DFT results

Formula	System	Theory	Remark	Result
clean tungsten (110) surface	reaction Hf(OiPr)4 → Hf(OiPr)3* + OiPr* (Hf(OiPr)4 = tetraisopropoxohafnium) at a full inhibitor layer of aniline (bound by aniline → C6H6N* + ½ H2; 2.7 per nm²), less one molecule per cell,, 1.48 nm² surface unit cell	rev-vdW-DF2//r2SCAN+rVV10	not checked against measurements	E(adsorbed products) − E(separated reactants) -0.98 eV
θ-TaN(0001), with a full layer of NH in the places of the next N	reaction N-H* + Hf(NMe2)4 → N-Hf(NMe2)3* + HNMe2 (Hf(NMe2)4 = tetrakis(dimethylamido)hafnium), 0.89 nm² cell	RPBE//r2SCAN+rVV10	r2SCAN+rVV10 missed its lab check on barriers; crowded by its periodic images; its electronic state is in doubt	ΔE‡ relative to the separated reactants 3.40 eV
hexagonal La2O3(0001) surface with a hydroxyl density of 10.0 OH/nm²	tricarbonyl(trimethylenemethane)ruthenium adsorbed on a full inhibitor layer of aniline (bound by aniline + OH* → C6H6N* + H2O; 3.3 per nm²), less one molecule per cell,, 1.20 nm² surface unit cell	transition-state theory on r2SCAN+rVV10	not checked against measurements; the slab has a lower form; the surface has many forms, and lower ones may exist; with estimated vibrations	molecular desorption activation energy from the local Arrhenius slope at 250 °C 0.69 eV; base-10 logarithm of the Arrhenius A factor for non-dissociative desorption in s⁻¹ at 250 °C 17.6; 150 °C rate constant for desorption as the intact molecule, as log10(k/s⁻¹) 9.3; 250 °C rate constant for desorption as the intact molecule, as log10(k/s⁻¹) 10.9; 350 °C rate constant for desorption as the intact molecule, as log10(k/s⁻¹) 11.9
bare Cu(111)	reaction Ru(chd)(CO)3 → Ru(CO)3* + chd* (Ru(chd)(CO)3 = tricarbonyl(1,3-cyclohexadiene)ruthenium) at a full inhibitor layer of acetylacetone (enol) (bound by Hacac → C5H7O2* + ½ H2; 2.7 per nm²), less one molecule per cell,, 1.48 nm² cell	optB88-vdW//r2SCAN+rVV10	not checked against measurements; a higher saddle may lie on the way; the inhibitors move aside, over an unknown barrier	ΔE‡ relative to the separated reactants -0.71 eV; ETS − EIS, with the adsorbed state as initial state (IS) 0.36 eV; transition-state energy difference between the inhibited and uninhibited surfaces (inhibited − uninhibited, each at its best site) -0.08 eV